Simulation summary

r2SCAN predicts that the aluminum phosphide AlP in F-43m (sheared along [11-2] on (111), cell otherwise free to relax) has a shortest interatomic distance d(Al–P) at the highest stress for pairs that were neighbours before straining of 2.35 Å and a longest Al-P distance at maximum stress among pairs that are neighbours in the undeformed lattice of 2.45 Å.